HSE06 hybrid DFT run on rhombohedral TiBaO3, Ru incorporated on the Ti sublattice (RuTi) finished: minimum Ru–O interatomic distance in charge state +4 = 1.83 Å, displacement of Ru from the lattice site in charge state +4 = 0.18 Å, minimum Ru–O interatomic distance in charge state +3 = 1.82 Å, displacement of Ru from the lattice site in charge state +3 = 0.18 Å, minimum Ru–O interatomic distance in charge state +2 = 1.86 Å, displacement of Ru from the lattice site in charge state +2 = 0.17 Å